We ran r²SCAN+rVV10 with HSE06 band edges on BaZnO2(0001) on hexagonal MoTe2(0001) and found that its Ev(BaZnO2) - Ev(MoTe2) is -0.32 eV and its Ec(BaZnO2) - Ec(MoTe2) is 2.45 eV.
When R-3m Pt2Te3(0001) on P213 RuGe(100) is calculated with r²SCAN+rVV10, the shortest distance across the interface is 2.52 Å and the interface dipole potential step ΔV is 0.00 eV.
We ran r²SCAN+rVV10 on the cubic LaAlO3(110) (distorted by relaxation)/Pd(110) interface (remark: an idealized interface; this method failed its lab check) and found that its frozen-ion inverse interfacial capacitance is 0.4 m²/F and its excess equivalent oxide thickness Δteq at fixed ionic positions is 0.1 Å.
We ran r²SCAN with HSE06 band edges on the ZnSe(001)/Zr5Pb3 interface (remark: this method failed its lab check) and found that its Ec − EF at the interface is 0.70 eV and its EF − Ev at the interface is 1.59 eV.